| Crystal | Space group | Functional | Elastic Debye temperature [K] |
|---|---|---|---|
| O<sub>6</sub>Sr<sub>2</sub>TiZr | C2/m, monoclinic | HISS | 528.9 |